DFT results

SevenNet-l3i5 (machine-learned potential) gives ordered Zr0.25Ti0.75O2 (Cm) a volume of 13 Å³/atom.
vdW-DF3-opt1 gives W7Co6(10-11) surface (R-3m) (thickness t = 12.2 Å) (remark: doubtful: it includes the strain energy of another functional's geometry) a surface energy of 3.7 J/m2.
HLE16 gives RbGeVCl6(11-20) surface (P312) (thickness t = 6.5 Å) an ionization energy of 7.8 eV.
DFT-r2SCAN gives Se incorporated on the O sublattice (SeO) (3-fold site) in MgNi4O8 (R-3m) (site fraction 1/16) (remark: not the ground state) a lattice constant a of 5.734 Å, a lattice constant c of 14.48 Å, a mean distance from the doped site to its 3 nearest neighbours of 2.296 Å and a change in volume per atom of 2.375 %.
DFT-HSE06 predicts that S incorporated on the Se sublattice (SSe) (next to 2 Cd and 2 Mg) in MgCd2SeTe2 (P1) (site fraction 1/6) (remark: doubtful: it includes the strain energy of another functional's geometry) has a substitution energy of 0.0 eV.
r2SCAN+D3(BJ) gives ordered HfBr2.5I0.5 (Amm2) a volume of 32 Å³/atom.
DFT-PBEsol gives Si incorporated on the Ga sublattice (SiGa) in Nb2GaC MAX phase (site fraction 1/8) a substitution energy of -0.1 eV.
r2SCAN+rVV10 predicts that Se incorporated on the Cl sublattice (SeCl) in a sheet of CoO8Cl2 (site fraction 1/6) (remark: doubtful) has a work function of 7.7 eV.
DFT-HSE06 predicts that Ba3Ta2TiO9 (P-3m1) has a density of states within about 0.4 eV of the Fermi level of 0.214 states/eV per atom.
DFT-r2SCAN gives a neutral O vacancy defect (VO) (site 1 of 8) in ordered Zr0.5Ti0.5GeO4 (Cm) (36-atom simulation cell) a calculated widest gap near the Fermi level of 2.034 eV and a calculated gap between filled and empty levels of 2.034 eV.
rMS-RPBEl predicts that ordered Cd0.75Zn0.25Te0.5Se0.5 (C2) has a volume of 31 Å³/atom.
rVV10 predicts that a 2D form of Ta2BSe2 has a work function of 5.2 eV.